| Formula | Symmetry | Method | Enthalpy of formation [eV/atom] | expt. |
|---|---|---|---|---|
| CsPbBr3 | Pmmn | HSEsol | -1.39 | - |
| Sr2MgGe2O7 | P-421m | r²SCANh | -2.62 | - |
| CaO·H2O | Pnma | PBE | -1.74 | Ca(OH)2 (P-3m1): formation enthalpy = -986.09 kJ/mol (single crystal, 298.15 K, solution calorimetry) |
| KN2 | I4/mmm | r2SCAN | -0.20 | - |